First-principles data

[DFT-r2SCAN] interstitial Cu at the Σ5 (210)[001] symmetric tilt grain boundary in diamond-cubic Si, most stable site, charge 0, one solute atom per 0.99 nm²: r_min(Cu–Si) measured from the solute = 2.50 Å, q_Bader of the Cu solute = 0.11 e, copper solute atomic volume from Voronoi analysis = 17.8 Å3